DFT results

Within HSE, ZnMn<sub>5</sub>Cl<sub>12</sub> (C2/m, #12) is found to have a computed band gap E<sub>g</sub> of 4.58 eV.